compound & symmetry & case & theory & result & measured \\
\hline
Ru-Ni compound Ru4Ni & Immm & - & GGA-PBEsol & calculated band gap 0.00 eV & - \\
TlAgNaPO4 & I-4 & on the lattice of KNaTlPO4 & HSE & CBM effective mass 0.64 m_e & - \\
rubidium thallium ruthenium fluoride Rb2TlRuF6 & Fm-3m & - & r²SCAN & enthalpy of formation -2.35 eV atom⁻¹ & - \\
C2Cl4N3P & Cmcm & -0.5% biaxial strain in the (001) plane & mBJ & hole effective mass (harmonic mean over directions) 2.277 m_e & - \\
Sc-Ta compound ScTa5 & Cmmm & at 1 GPa & HSEsol+SOC & calculated band gap 0.00 eV & - \\
uranium boride UB12 & Fm-3m & - & r²SCAN & enthalpy of formation -0.28 eV atom⁻¹ & formation enthalpy -103.5 kcal/mol (298 K) \\
cesium thallium bismuth chloride Cs2TlBiCl6 & Fm-3m & - & revM06 & calculated band gap 4.24 eV & - \\
orthorhombic NiLuO3 & - & - & HSE & magnetic moment 0.20 μ_B/atom & - \\